Simulation summary

## Ru3NiAl4 (space group Pmmm)
PBEsol+DMFT results
largest persistent d-electron local moment in the paramagnet: 0.100 μ_B
largest instantaneous d-electron local moment: 1.366 μ_B

## Zr2Ti2Cr3N7 (space group R3m), S substituting for N (site 4 of 7), 14.3% S
PBEsol+DMFT results
largest persistent d-electron local moment in the paramagnet: 2.680 μ_B
largest instantaneous d-electron local moment: 2.944 μ_B